SnGeSeTe, sheet, +1.6% uniaxial strain along a shortest lattice vector; rev-vdW-DF2; transverse in-plane strain ε_trans: -1.355 %
WMoSe4, sheet, +0.75% uniaxial strain in its plane, at right angles to a shortest lattice vector; DFT-PBE; transverse in-plane strain ε_trans: -0.150 %